TaNb2C3 in P2/m by r²SCAN -> mean C-site bond distance (CN = 6) 2.238 Å
Ta2Nb5C7 in C2/m by GGA-PBEsol -> mean C-site bond distance (CN = 6) 2.223 Å